Simulation summary

harmonic transition-state theory on r2SCAN+rVV10//rev-vdW-DF2 gives the elementary step [CH3][N]1[Si]2[N]([CH3])[C]12[CH3]* → cyclo[C(CH3)N(CH3)SiN(CH3)]* on the Co(0001) surface (remark: the same calculation in rev-vdW-DF2 missed its lab check on barriers; an earlier saddle may be higher; further bonds break past the saddle) a log10 of the forward rate constant in s⁻¹ (200 °C) of 3.0, a log10 of the forward rate constant in s⁻¹ (300 °C) of 4.1, a log10 of the forward rate constant in s⁻¹ (400 °C) of 4.9 and a log10 of the backward rate constant in s⁻¹ (300 °C) of 11.2.

RPBE//r2SCAN+rVV10 predicts that the reaction N (adatom) + As (top layer) → N (top layer) + As (adatom) (an adatom's exchange into the top layer) on bare GaAs(110) surface (1.35 nm² cell) (remark: not checked against measurements) has a reverse barrier (largest rise from a minimum to a saddle) of 1.41 eV.

DFT (r2SCAN) predicts that hexagonal Al1 N1 Ti2 (0001) (space group P6_3/mmc) (MAX-phase structure, 27.2 Å slab, relaxed in the 1×1 cell, cut between atomic planes 2.24 Å apart, with Ti outermost on one side and Al on the other, on the side cut with Ti outermost, for the N atom 1.15 Å below the outermost atom) (remark: r2SCAN probably overstates the clean faces' magnetism) has an outward displacement from the bulk site of -0.01 Å, a lateral displacement from the bulk site of 0.00 Å, a Bader charge of -1.94 e, a shortest N-Ti distance of 2.07 Å and an atomic magnetic moment of 0.02 μB.

r2SCAN ΔSCF predicts that a Zn atom (neighbours O at 1.89, 1.96, 1.97 and 2.10 Å; nearest metal Zn at 2.88 Å) in amorphous 1:3:6 indium-gallium-zinc oxide (defect-free, quenched sample 8) (remark: not checked against measurements; a learned potential made the glass) has a core-level Zn 2p binding-energy shift (relative to its element's mean in the defect-free film) of -0.52 eV.

PBEsol on r2SCAN geometries gives the recoil ejection of AlBr2 from the surface of initially bare Al(111), then modified (added Br: 4.8 per nm²) (kick along the outward normal to the group AlBr2 as a whole, which has 1 Al-Al and 1 Al-Br bonds to the surface and whose Al lies 0.98 Å below the highest atom, 0.83 nm² cell at 0 K) (remark: the same calculation in r2SCAN missed its lab check on differences between elements' cohesive energies) a frozen-atom removal energy (to take neutral AlBr2 far away with every atom frozen) of 2.69 eV.

ωB97M-V/C-PCM//B3LYP-D4 gives the aqueous cleavage of the Si-C bond of SiF3-CH2SiH3 (a cluster model of SiC or SiCO) by OH⁻ with N(CH3)4⁺ (3 further explicit waters, etchant at 1 mol/L, its parts already together, associative path) (remark: this method missed its lab check; the change with temperature is unreliable) a log10 of the Eyring rate per bond in s⁻¹ (80 °C, 1 mol/L of preassociated etchant) of -7.5.

ωB97X-D3(BJ) gives gaseous triplet CuH(CH3)I (remark: a species has a lower, rearranged form; a species is a high-lying triplet, not what would really form) a dipole moment of 3.78 D.

ωB97M-V//ωB97X-D3(BJ) predicts that gaseous AuCl2 (name: gold dichloride) has an adiabatic electron affinity of 4.55 eV.

PBEsol on HSE06 geometries gives a tungsten-for-gallium substitution (WGa) in zinc blende GaP (space group F-43m) (charge +1, spin 1, about Td symmetry) a net spin on all the Ga atoms of 0.37 electrons, a net spin on all the P atoms of 0.37 electrons and a net spin on all the W atoms of 1.26 electrons.

a mean-field microkinetic model on optB88-vdW//rev-vdW-DF2 (worse than guessing on published processes) gives the thermal ALD cycle WCl6 / purge / CH3CH2OH / purge for W on W(110) (doses: 10 Pa for 2 s then 100 Pa for 10 s, with 5 s purges) (remark: this model missed its lab check; no growth of W; that may be false, as this functional puts deposition too far uphill) a net W growth per cycle (400 °C) of 0.00 atoms/nm².

r2SCAN+rVV10 predicts that the band of the antisymmetric deformation of CH3 bonded to Al (2 modes per cell) at the reacting site after the step AlMe2* → AlMe* + Me* (earlier: AlMe3 monomer dissociates at its bond to Me) on clean a-InGaZnO4 (1.2 nm² cell) (remark: such values missed their lab check in r2SCAN+rVV10; one small patch, and a learned potential made the glass; the product may have lower forms) has a harmonic wavenumber of the band's lowest mode of 1436 cm-1 and a harmonic wavenumber of the band's highest mode of 1449 cm-1.

PBE0-D3(BJ)/SMD//B3LYP-D4 predicts that the aqueous cleavage of the Si-Ge bond of SiH-Ge at a corner of a ten-atom cage cut from silicon and capped with H, as on a (111) face, with Si elsewhere (a cluster model of SiGe) by F⁻ (3 further explicit waters, etchant at 1 mol/L, an alternative to the lowest path found, associative path) (remark: this method missed its lab check; rough, as a constrained structure stands in for a saddle; ωB97M-V's barriers for Ge and SiGe are far above those from measured etch rates) has a Gibbs energy barrier at 25 °C (largest rise from the reactants or any minimum reached first) of 106.0 kJ/mol.

DFT-PBEsol gives wurtzite GaN with Mg on 8.33% of the cation sites and Si on 8.33% of the cation sites ((0001) film at +2% biaxial strain, one quasi-random Ga40Mg4Si4N48 cell, single domain) (remark: not checked against measurements) a piezoelectric constant e33 of 1.06 C/m², a piezoelectric constant e31 of -0.25 C/m², a piezoelectric constant e15 of -0.19 C/m² and a piezoelectric constant e31,f of a clamped film of -0.53 C/m².

RPBE on rescaled r2SCAN geometries gives the oxygen interstitial (O_i) in cubic N1 Zr1 (space group Fm-3m) (most stable site, O next to 4 Zr and 4 N, O taken from O2 gas) (remark: not checked against measurements) a solution energy (without zero-point energy) of -0.15 eV and a solution energy (with zero-point energy from r2SCAN) of -0.07 eV.

rev-vdW-DF2 predicts that the band of the rock of CH3 bonded to C (mixed with the bend of CH bonded to two C and Ru; 2 modes per cell) at the reacting site after the step Ru(EtCp)2 → C14H17Ru* + H* (Ru(EtCp)2 dissociates at a C-H bond of an ethyl's CH3) on bare Ir(111) (1.0 nm² cell) (remark: not checked against measurements; the product may have lower forms) has an infrared intensity (per cell, field normal to the surface) of 0.3 km/mol.

DFT (r2SCAN) gives a Zn atom (bonded to 4 O; 3.68 Å from the defect) at an O vacancy holding one H (charge +1; as H on metal; the missing O was bonded to 4 In; nearest metals In at 2.1 Å, In at 2.1 Å, In at 2.5 Å, In at 2.9 Å and Zn at 3.7 Å) in amorphous In-Ga-Zn oxide (In:Ga:Zn = 10:1:1) (remark: not checked against measurements; a learned potential made the glass; without the cell's charged background, about 0.2 eV higher per unit of positive charge; with the core hole its sign may differ) an initial-state Zn 1s binding-energy shift (relative to its element's mean in the defect-free film) of 0.04 eV and an initial-state Zn 1s binding-energy shift (relative to the same atom without the defect) of 0.04 eV.

r2SCAN+rVV10 predicts that tetragonal PbTiO3 (001) (space group P4mm) grown on SrO-terminated SrRuO3(001) and capped by SrO-terminated SrVO3(001), in short circuit (17 cation planes thick, ending in TiO2, cubic perovskite SrRuO3 and cubic perovskite SrVO3 strained to fit the film, abrupt single-domain model, polarized away from the top interface) (remark: not checked against measurements; carriers spilled into the film in r2SCAN+rVV10, so barriers and fields reflect a pinned band edge, not the interface) has an out-of-plane electric field in the film (negative if it opposes the polarization) of -3.9 MV/cm.

DFT-PBEsol gives the band of the C-H stretch of CH bonded to two C and Ru (the lower in wavenumber of 2 such; 3 modes per cell) at the reacting site after the step Ru(chd)(CO)3 → Ru(chd)(CO)2* + CO (chd = 1,3-cyclohexadiene) on hydroxylated α-Al2O3(0001), with 15.3 bridging OH per nm² (1.4 nm² cell) (remark: such values missed their lab check in r2SCAN+rVV10; the product may have lower forms) a harmonic wavenumber (intensity-weighted mean) of 3039 cm-1.

rev-vdW-DF2 gives the transition state for diffusion of H into the Si-terminated MnP-type RhSi(011) surface (axes b < a < c, the most weakly bound atom of an adsorbed layer of 10.1 H atoms/nm² (8 per cell), with the others left on the surface, between its most stable site on the surface and that up to 2.15 Å deep) a vibrational frequency of H in the fixed host (lower of two modes across the path) of 1392 cm⁻¹ and a vibrational frequency of H in the fixed host (higher of two modes across the path) of 1716 cm⁻¹.

r2SCAN-D4//ωB97X-D3(BJ) gives the gas-phase protolysis InF3 + CH3C(O)OH → In(CH3C(O)O)F2 + HF a reaction enthalpy at 298 K of -69.9 kJ/mol.

HSE06 ΔSCF on r2SCAN+rVV10 geometries predicts that a surface Cu atom (bonded to O, and to Cl of the adsorbate; 0.6 Å below the adsorbate-free surface's top heavy atom) beside intact adsorbed SiMe3Cl on clean Cu2O(111) slab (coverage 0.81 per nm²) (remark: its lab check passed, but had no case like this; another termination may be more stable; the surface is metastable, as it has a lower form; includes a rearrangement of the slab; at best metastable, as a reacted form is lower; less sure for a transition metal in a compound) has a core-level Cu 2p3/2 binding-energy shift (relative to the substrate's own line) of 0.40 eV.

DFT (r2SCAN) gives one impact of a neutral 50 eV Ar atom on bare Si(100), with buckled dimers (p(2×2)) (incident at 55° from the normal, on a line that passes 1.52 Å from Si 0.7 Å below the top and 1.34 Å from Si 1.4 Å below the top, slab at 0 K) (remark: not checked against measurements; not converged with the k-mesh; one trajectory, not a mean) a lasting energy change (of the relaxed slab and whatever left it, at rest, over the untouched slab and the free projectile) of 6.57 eV.

hybrid DFT (HSE06) predicts that a beryllium-for-gallium substitution neighboring a fluorine-for-nitrogen substitution (BeGa–FN) in wurtzite GaN (space group P6_3mc) (net spin 1 μB at charge 0 and 0 μB at charge -1) (remark: one charge is never the lowest (negative U); such energies were too low in their lab check) has a vertical photoionization energy (electron release from charge -1) of 1.65 eV and a vertical emission energy if radiative (hole capture at charge -1) of 1.56 eV.

DFT (r2SCAN) predicts that a Zn atom (bonded to 4 O; 3.76 Å from the defect) at an O vacancy holding one H (charge +1; as H on metal; the missing O was bonded to 3 In; nearest metals In at 2.1 Å, In at 2.2 Å, In at 2.2 Å, In at 3.0 Å and In at 3.5 Å) in amorphous 4:1:1 indium-gallium-zinc oxide (remark: such values missed their lab check; a learned potential made the glass) has a quadrupole coupling C_Q of ⁶⁷Zn of 22.5 MHz and a field-gradient asymmetry η of 0.79.

DFT (r2SCAN) predicts that a Ga atom (neighbours O at 1.85, 1.91 and 1.93 Å; H at 1.57 Å; nearest metal Ga at 3.00 Å; 1.57 Å from the defect) at an O vacancy holding one H (charge +1; as H on metal; the missing O was bonded to 1 In and 2 Ga; nearest metals Ga at 1.9 Å, In at 2.3 Å, Ga at 2.8 Å, In at 3.5 Å and In at 3.6 Å) in amorphous In-Ga oxide (In:Ga = 1:1) (remark: such values missed their lab check; a learned potential made the glass) has a quadrupole coupling C_Q of ⁷¹Ga of -27.6 MHz and a field-gradient asymmetry η of 0.24.

DFT (r2SCAN) predicts that interstitial B in ZrSi2 (space group Cmcm) (most stable site, B takes a site of Si and pushes that atom out, B next to 3 Si, host Si displaced off the lattice sites, B taken from α-rhombohedral B) (remark: not checked against measurements) has a solution energy (without zero-point energy) of 2.45 eV.

rev-vdW-DF2 gives Si3H8 adsorbed on the CH2CHCH2-precovered Si-terminated NiSi2(111) surface (5.2 CH2CHCH2/nm²) (1.15 nm² cell) (remark: this method missed its lab check on clean surfaces; the surface itself rearranges; the layer has a lower arrangement that the search missed; the search may have missed a lower arrangement of the layer) an adsorption energy (negative if bound) of -0.51 eV and a change in adsorption energy from the clean surface (positive if weaker) of 0.02 eV.

r2SCAN+rVV10//rev-vdW-DF2 predicts that the reaction Ti(CH3NCH2)(N(CH3)2)Cl2* → Ti(N(CH3)2)Cl2* + CH3NCH2* on Si/Ti-terminated Ti5Si3(0001) (remark: the same calculation in rev-vdW-DF2 missed its lab check; run without spin, with rev-vdW-DF2's change with spin added; the program warned about an electronic state) has an activation barrier from the adsorbed reactant of 0.09 eV.

HSE06 on r2SCAN geometries predicts that an O atom (bonded to 4 In; 3.94 Å from the defect) at interstitial H (charge -1; as H on metal; nearest metals In at 1.7 Å, In at 2.0 Å, In at 3.0 Å, In at 3.3 Å and In at 3.4 Å) in amorphous In-Ga oxide (In:Ga = 3:1) (remark: such values missed their lab check; a learned potential made the glass; usually not the lowest form at this charge) has a quadrupole coupling C_Q of ¹⁷O of 2.61 MHz.

rev-vdW-DF2 gives the reaction PH2* → PH* + H* on Mo/Si-terminated tetragonal MoSi2(110) (remark: this method missed its lab check; the saddle is mainly another motion than the bond's breaking) an activation barrier from the adsorbed reactant of 0.61 eV.

r2SCAN on r2SCAN+rVV10 geometries predicts that an O atom (bonded to O) of intact adsorbed O3 on monoclinic HfO2 (-111) surface after fluorination (18.3 × 10¹⁴ F atoms/cm²) (coverage 0.76 per nm²) (remark: the surface is metastable, as it has a lower form; less sure, as electrons probably drifted into a level that the hole pulls down) has a Bader charge of O (with the core hole, counting its charge) of -0.03 e and an adsorbate's gain of Bader electrons with the core hole (which overstates the charge transfer) of 0.61.

RPBE on r2SCAN geometries predicts that Sb migration by the vacancy mechanism in PtAl2 (space group Fm-3m) (on Al's site, paired with a vacancy of Al) (remark: not checked against measurements) has a solute-vacancy binding energy (positive if they attract) of 0.34 eV.